{"compound": "clean Pt(111) vs. amorphous SiO2 with 4.1 OH/nm²", "system": "initial uptake of bis(acetylacetonato)dicarbonylruthenium with no inhibitor, precursor gas at 10 Pa", "method": "transition-state theory on rev-vdW-DF2//r²SCAN+rVV10 (no better than guessing on published processes)", "remark": "this method missed its lab check on sticking probabilities; first steps on ideal surfaces, not a film's selectivity; one patch of a glass that a learned potential made; the slab has a lower form; this approach missed its lab check on selectivity; uptake on Pt(111) may be too high; uptake on SiO2 is rough", "log10 of the relative uptake rate on Pt(111) versus SiO2 at 250 °C": 11.5, "log10 of the relative uptake rate on Pt(111) versus SiO2 at 350 °C": 10.0}